DFT results

Within r2SCAN, the (211) face of Zn$_{2}$Mo$_{3}$N [P4$_{1}$32, no. 213] is found to have a work function of 4.1 eV.

The (010) surface of ZrSb3 [Pmc21] was studied in r²SCAN+D4, where its work function equals 4.5 eV.

The (0001) surface of LiSiC [P-3m1] was studied in r2SCAN, where its work function equals 2.8 eV.

Within r2SCAN, the (211) face of Zn$_{3}$Ni [Pm-3m, no. 221] (no spin) is found to have a work function of 4.5 eV.

The (001) surface of TiGe [Pnma] was studied in PBEsol, where its work function equals 4.2 eV.

Within r2SCAN, the (112) face of SnPt$_{2}$Sc$_{2}$Sb [P-4m2, no. 115] is found to have a work function of 4.0 eV.

The (210) face of FeMnSi [Pnma, no. 62] was studied in r2SCAN, where its work function equals 4.8 eV.

Within r2SCAN, the (30-31) face of Ir$_{3}$Os [P6$_{3}$/mmc, no. 194] is found to have a work function of 5.4 eV.

Within r2SCAN, the (010) face of Ga$_{3}$Hg$_{2}$La [Cmcm, no. 63] is found to have a work function of 4.2 eV.

The (001) face of MoS$_{3}$ (molybdenum(VI) sulfide) [P2$_{1}$/m, no. 11] was studied in r²SCAN+rVV10, where its work function equals 4.7 eV.

The (001) surface of Ac2OsN3 [Immm] was studied in r²SCAN+rVV10, where its work function equals 1.8 eV.

Within r2SCAN, the (001) surface of KMg2V4Si8O24 [P2/m] is found to have a work function of 2.9 eV.

The (010) face of CuPd$_{2}$B [Cmcm, no. 63] was studied in r2SCAN, where its work function equals 5.4 eV.

Within r2SCAN, the (211) face of CrCo$_{2}$Ge [Fm-3m, no. 225] is found to have a work function of 4.2 eV.

The (101) face of Ir$_{2}$TbP [Pnma, no. 62] was studied in r2SCAN, where its work function equals 2.9 eV.

the (112) Ga₄NiTb surface [Cmcm, no. 63] (non-spin-polarized) was studied in r2SCAN, where its work function equals 4.2 eV.

Within r2SCAN, the (133) face of Ru$_{5}$Nd$_{2}$B$_{4}$ [Fmmm, no. 69] is found to have a work function of 3.7 eV.

Within r2SCAN, the (010) face of InHg$_{2}$Au$_{2}$Pd$_{9}$Sb$_{2}$ [Cmmm, no. 65] is found to have a work function of 4.6 eV.

Within r2SCAN, the (110) surface of Al3Si [Pm-3m] is found to have a work function of 4.2 eV.

Within r2SCAN, the (001) face of V$_{2}$Si$_{3}$As [P4/nmm, no. 129] is found to have a work function of 4.6 eV.

Within r2SCAN, the (110) face of BeFe$_{4}$WTiSi [I4$_{1}$md, no. 109] (no spin) is found to have a work function of 4.7 eV.

Within r2SCAN, the (311) face of Ru$_{2}$Sc$_{2}$Tm$_{3}$ [C2/c, no. 15] is found to have a work function of 2.9 eV.

The (110) face of τ-manganese aluminum was studied in r2SCAN, where its work function equals 4.5 eV.

The (201) face of Sc$_{4}$Te$_{3}$Se [Cmmm, no. 65] was studied in r2SCAN, where its work function equals 3.0 eV.

Within r2SCAN, the (110) surface of CoAl6 [Cmcm] (no spin) is found to have a work function of 4.4 eV.

The (112) face of Zn$_{2}$Ag$_{2}$Sc$_{3}$ [Immm, no. 71] was studied in r2SCAN, where its work function equals 3.7 eV.

Within r2SCAN, the (331) surface of Ti2FeCo [Fm-3m] is found to have a work function of 4.1 eV.

Within r2SCAN, the (112) face of Cu$_{2}$ZrSi$_{2}$ [I4/mmm, no. 139] is found to have a work function of 4.7 eV.

Within r2SCAN, the (211) face of VAs$_{2}$ (vanadium diarsenide) [I4/mcm, no. 140] is found to have a work function of 4.6 eV.

The (210) face of Heusler SnZrNi$_{2}$ (no spin) was studied in r2SCAN, where its work function equals 4.0 eV.

Within r2SCAN, the (0001) face of Sc$_{24}$NaSb$_{6}$N$_{21}$ [P-31m, no. 162] is found to have a work function of 1.9 eV.

The (0001) face of Au$_{4}$BaRb$_{2}$ [R-3m, no. 166] was studied in r2SCAN, where its work function equals 2.1 eV.